Simulation summary

When a Te vacancy (VTe) in MgHgTe2 in R3m, no. 160 is calculated with the study of a defect in DD-RSH-CAM (with r2SCAN+rVV10's lattice and size correction), the DD-RSH-CAM depth of the deepest anion vacancy defect level, measured from the nearer of the VBM and CBM is 0.53 eV and the DD-RSH-CAM donor transition level below the conduction band minimum is 0.53 eV. We ran the study of a defect in DD-RSH-CAM (with r2SCAN+rVV10's lattice and size correction) on a N vacancy (VN) in InGa3N4 in I-42m, no. 121 and found that its DD-RSH-CAM depth of the deepest anion vacancy defect level, measured from the nearer of the VBM and CBM is 0.57 eV. We ran the study of a defect in DD-RSH-CAM (with r2SCAN+rVV10's lattice and size correction) on a N vacancy (VN) in ZnInAlSnN4 in Pc, no. 7 and found that its DD-RSH-CAM depth of the deepest anion vacancy defect level, measured from the nearer of the VBM and CBM is 0.44 eV. We ran the study of a defect in DD-RSH-CAM (with r2SCAN+rVV10's lattice and size correction) on a N vacancy (VN) in InAlN2 in Pna21, no. 33 and found that its DD-RSH-CAM depth of the deepest anion vacancy defect level, measured from the nearer of the VBM and CBM is 0.92 eV. We ran the study of a defect in DD-RSH-CAM (on r2SCAN's structures) on N vacancy in ZnGa2SnN4 in Cmc21 and found that its DD-RSH-CAM depth of the deepest anion vacancy defect level, measured from the nearer of the VBM and CBM is 0.39 eV.